ωB97M-V//r2SCAN+rVV10 gives SiH2Cl2 on hydroxylated monoclinic ZrO2(-111) with 4.5 bridging OH per nm² (intact molecule, surface coverage 0.75 nm^-2) (remark: not checked against measurements; at best metastable, as a reacted form is lower in r2SCAN+rVV10; a bond of the surface opens) an adsorption energy, defined as E(adsorbate/surface) − E(surface) − E(free adsorbate) of -1.90 eV. rev-vdW-DF2 predicts that the monatomic Cl adsorbate on a slab of Co(0001) with H filling every fcc hollow (adsorbate surface density 1.19 × 10¹⁸ m⁻²) (remark: not checked against measurements) has an adsorption energy, defined as E(adsorbate/surface) − E(surface) − E(free adsorbate) of -2.42 eV and an adsorption energy with respect to 1/2 Cl2(g) of -1.01 eV. rev-vdW-DF2//r2SCAN+rVV10 predicts that B(OiPr)3 adsorbed on α-cristobalite SiO2(101) with 4.9 single silanols per nm² (coverage 0.61 per nm², intact) (remark: the same calculation in r2SCAN+rVV10 missed its lab check) has an adsorption energy, defined as E(adsorbate/surface) − E(surface) − E(free adsorbate) of -0.84 eV. rev-vdW-DF2//r2SCAN+rVV10 predicts that SiHCl3 on an unpassivated Si(100) wafer surface, p(2×2) with buckled dimers (intact molecule, surface coverage 0.85 nm^-2) (remark: the same calculation in r2SCAN+rVV10 missed its lab check; at best metastable, as a reacted form is lower in r2SCAN+rVV10) has an adsorption energy, defined as E(adsorbate/surface) − E(surface) − E(free adsorbate) of -0.43 eV. RPBE-D3//r2SCAN+rVV10 predicts that Cr(acac)3 on a hydroxylated α-Al2O3(0001) slab with 15.3 nm⁻² bridging OH (intact molecule, surface coverage 0.73 nm^-2) (remark: not checked against measurements) has an adsorption energy, defined as E(adsorbate/surface) − E(surface) − E(free adsorbate) of -0.96 eV. r2SCAN+rVV10 predicts that adsorbed H2 on bare Mo(110) (intact molecule, surface coverage 0.89 nm^-2) (remark: this method missed its lab check; at best metastable, as a reacted form is lower in r2SCAN+rVV10) has an adsorption energy, defined as E(adsorbate/surface) − E(surface) − E(free adsorbate) of -0.50 eV. HSE06-D3//r2SCAN+rVV10 gives HexSH adsorbed on amorphous HfO2 with 6.7 OH per nm² (coverage 0.84 per nm², intact) (remark: not checked against measurements; one small patch, and a learned potential made the glass) an adsorption energy, defined as E(adsorbate/surface) − E(surface) − E(free adsorbate) of -1.46 eV. ωB97M-V//r2SCAN+rVV10 gives InMe3 adsorbed on hydroxylated rutile SnO2(110), with 4.7 terminal OH and 4.7 bridging OH per nm² (intact molecule, surface coverage 0.78 nm^-2) (remark: not checked against measurements; depends on the slab's thickness; at best metastable, as a reacted form is lower in r2SCAN+rVV10) an adsorption energy, defined as E(adsorbate/surface) − E(surface) − E(free adsorbate) of -0.89 eV. r2SCAN+rVV10 predicts that WF6 adsorbed on NH2/NH3-terminated AlN(0001), 3 NH2 and 1 NH3 per 4 top Al atoms (intact molecule, surface coverage 1.00 nm^-2) (remark: not checked against measurements; the gap nearly closes, so it's sensitive to the cell and method; the slab has an unscreened polarization field) has an adsorption energy, defined as E(adsorbate/surface) − E(surface) − E(free adsorbate) of -0.34 eV. RPA@PBEsol//r2SCAN+rVV10 gives RuCp2 adsorbed on Ru(0001), with a full layer of H in fcc hollows (intact molecule, surface coverage 0.99 nm^-2) (remark: not checked against measurements) an adsorption energy, defined as E(adsorbate/surface) − E(surface) − E(free adsorbate) of -0.47 eV. RPBE-D3//r2SCAN+rVV10 predicts that Hf(NMe2)4 adsorbed on a free monolayer of MoS2, with one top S in 16 missing (intact molecule, surface coverage 0.72 nm^-2) (remark: not checked against measurements; the gap nearly closes, so it's sensitive to the cell and method) has an adsorption energy, defined as E(adsorbate/surface) − E(surface) − E(free adsorbate) of -0.93 eV. r2SCAN+rVV10//rev-vdW-DF2 gives Cu(dmap)2 adsorbed on Al-terminated θ-CuAl2(001) precovered with 1.1 dmap per nm² (1.83 nm² cell, dmap: 1-dimethylamino-2-propoxide) (remark: the same calculation in rev-vdW-DF2 missed its lab check on clean surfaces; the surface itself rearranges) an energy of adsorption (negative = exothermic) of -4.29 eV and a ΔE_ads relative to the clean surface (positive = weaker adsorption) of 0.33 eV.